Q: What does MVS give for the (110) facet of cubic intermetallic MgRhPdZn (F-43m) (t$_{film}$ = 6.4 Å) (remark: doubtful)?
A: The workfunction is 4.38 eV.

Q: What does GGA-PBEsol give for Sb substituting for Se in a sheet of In2S2Se (11.1% Sb)?
A: The workfunction is 5.94 eV.

Task: estimate the LDA result for a sheet of TaMoSe4 (Pm) (1 layer) (remark: doubtful).
Answer: workfunction 5.89 eV

Q: What does GGA-PBEsol give for the (001) facet of monoclinic intermetallic Ag$_{2}$CuIn$_{4}$ (C2/m) (t$_{film}$ = 5.4 Å)?
A: The workfunction is 4.25 eV.

Task: estimate the r²SCAN result for the (11-20) facet of hexagonal Zr$_{4}$AsN$_{2}$S (P-6m2) (t$_{film}$ = 8.4 Å).
Answer: workfunction 3.22 eV

Task: estimate the GGA-PBEsol result for a slab model of the (001) surface of intermetallic Fe$_{3}$Pt$_{2}$ (~9 Å thick ({100} of the parent cubic lattice), outermost Fe replaced by Co).
Answer: workfunction 4.85 eV

Task: estimate the HSE result for a slab model of the (10-10) surface of lanthanum indium germanide La$_{3}$In$_{2}$Ge (ca. 9 Å thick, in the ordered crystal's own setting, outermost In sites occupied by Al) (remark: doubtful: this k-mesh is coarse for a metal).
Answer: workfunction 2.83 eV

Q: What does GGA-PBEsol give for a slab model of the (100) surface of barium cobalt silicide BaCoSi$_{2}$ (ca. 10 Å thick, in the ordered crystal's own setting, outermost Ba sites occupied by Sr)?
A: The workfunction is 3.55 eV.